hybrid DFT (HSE06) gives the (1 0 1) surface plane of Sc₅Co₄Ga (P4/mmm) (9.2 Å film) (remark: doubtful) a work function Φ of 3.61 eV. DFT (PBEsol) gives HfTi3Al2 (P-3m1) a formation energy from the elements of -0.32 eV atom⁻¹. vdW-DF2 predicts that the (0 0 1) surface plane of RuGeSi (P4/nmm) (16.1 Å film) has a work function Φ of 4.74 eV. PET-OMAD-S (machine-learned potential) gives BaCa₂Mg (P4/mmm) a modulus of rigidity (Hill average) of 9.86 GPa, a VRH Young's modulus of 24.45 GPa, an elastic constant C11 of 27.85 GPa, an elastic constant C12 of 5.42 GPa, an elastic constant C13 of 12.95 GPa and an elastic constant C33 of 22.92 GPa. vdW-DF3-opt2 gives an aluminum-on-germanium substitution (Al(Ge)) (next to 2 Ge and 2 Si) in Sn₂Ge₃Si₇ (Cm) (1 in 9) (remark: doubtful: it includes the strain energy of another functional's geometry) a ΔE_sub of 0.20 eV. PET-MAD-S 1.6+D3(BJ) (machine-learned potential) gives InSiS₃ (P3̄1m) a softest optical mode frequency at q = 0 (negative if unstable) of 59.55 cm⁻¹. DFT (r2SCAN) predicts that Mn2Co2Ni5 (C2/m) has a lattice constant a of 10.79 angstrom, a lattice parameter b of 3.508 angstrom, a c-axis length of 5.675 angstrom, a mass density of 8.484 g/cc, an average nearest-neighbor distance ⟨dNN⟩ of 2.455 angstrom and a cell angle beta (conventional cell) of 108.2 degrees. DFT (LDA) gives Ti2Ru3IrAl2 (P4/mmm) a mean density of states in a window of roughly ±0.4 eV centred on EF of 0.360 states/eV per atom. DFT (PBEsol) predicts that neutral gold on the antimony site (Au(Sb)) in BaAuSb (P6₃/mmc) (24-atom cell, from the pure elements) has an energy of formation of 1.07 eV. DFT (r2SCAN) gives the (100) surface of Y2Al3Si2 (C2/m) (19.8 Å film) a mean density of states in a window of roughly ±0.2 eV centred on EF of 0.400 states/eV per atom. DFT (PBEsol) predicts that Sc₂S (P4/nmm) has a formation energy from the elements of -1.33 eV atom⁻¹. DFT (PBEsol) gives a zinc-on-aluminum substitution (Zn(Al)) in CrCuAl (P4/nmm) (1 in 8) a ΔE_sub of 0.65 eV. hybrid DFT (HSE06) predicts that Te substituting for P (site 2 of 2) in Ga3PAs2 (P3m1) (16.7% Te) has a calculated largest Eg near the Fermi energy of 1.312 eV and a calculated energy gap between occupied and unoccupied states of 0.000 eV. DFT (r2SCAN) gives YPdBi₂ (P4/nmm) an average volume per atom of 25.4 A^3/atom. DFT (r2SCAN) gives V₅Se₄ (I4/m) a lattice constant a of 9.265 angstrom, a c-axis length of 3.340 angstrom, a mass density of 6.609 g/cc, an average nearest-neighbor distance ⟨dNN⟩ of 2.483 angstrom and a smallest interatomic separation of 2.465 angstrom. hybrid DFT (HSE06) gives a neutral Sr vacancy (16-fold site) in SrPt3 (R-3m) (36-atom cell, Pt-rich) (remark: doubtful: it includes the strain energy of another functional's geometry) an energy of formation of 0.24 eV. r²SCAN+D3(BJ) predicts that a tantalum-on-titanium substitution (Ta(Ti)) in MgTiPd (P4/nmm) (1 in 8) has a ΔE_sub of 0.35 eV. DFT (PBEsol) gives the (101̄0) surface plane of CdCo₂F₆ (P3̄1m) (13.4 Å film) a γ_surf of 0.70 J/m^2. PET-MAD-S 1.6 (machine-learned potential) gives a neutral N vacancy (next to 4 Ge) in HfGe4SiN8 (R3m) (28-atom cell, from the pure elements) an energy of formation of 2.79 eV. DFT (PBEsol) gives a silicon-on-aluminum substitution (Si(Al)) in SrAl₂Te₄ (Cccm) (1 in 8) a ΔE_sub of 1.67 eV. HSE12 gives Cs₂NiPo₂ (Immm) an electron effective mass m* of 0.58 m_e. DFT (PBEsol) gives the (0 0 1) surface plane of Sr₃ZnIn (Cmcm) (8.5 Å film) a work function Φ of 2.96 eV. hybrid DFT (HSE06) predicts that CaLa₂Ag₃Au₃ (P6̄2m) has a calculated Eg of 0.00 eV. DFT (PBEsol) gives LaIr4Ge6 (I-42m) a calculated Eg of 0.00 eV.